Compound; System; Method; Remark; Result
3-atom Re cluster on clean Si(100), p(2×2) asymmetric-dimer reconstruction; lowest-energy structure found, surface reactions included; PBEsol; "the same calculation in r2SCAN+rVV10 missed its lab check; an atom lies within the surface; the lowest form lies wholly beneath the top layer; it reacts with the surface, and a lower structure may well be missing"; "island binding energy per atom with respect to well-separated adatoms (> 0 if bound) -0.88 eV; formation energy per atom with respect to bulk metal 0.70 eV; per-atom atomization energy of the supported cluster, to free atoms and the bare surface 8.08 eV"
the gas-phase protolysis Ti(OH)3F + H2O → Ti(OH)4 + HF; -; ωB97X-D3(BJ); -; "singlet TS entropy relative to isolated reactants (T = 298 K, p = 1 bar) -157.8 J/(mol K); ΔE_ZPE (singlet TS minus separated reactants) 2.4 kJ mol⁻¹"